Computed values

Compound, System, Functional, Remark, Quadrupole coupling C_Q of ⁷¹Ga [MHz], Field-gradient asymmetry η
a-InGaZnO4 (cooling rate 3 K/ps), "Ga atom (neighbours O at 1.89, 1.90, 2.00 and 2.13 Å; H at 1.64 Å; nearest metal Zn at 2.87 Å; 1.64 Å from the defect) at interstitial H (charge -1; as H on metal; nearest metals Ga at 1.6 Å, Zn at 1.8 Å, Zn at 2.5 Å, Ga at 2.6 Å and Zn at 2.7 Å)", HSE06 on r²SCAN geometries, such values missed their lab check; a learned potential made the glass; usually not the lowest form at this charge, -9.6, 0.53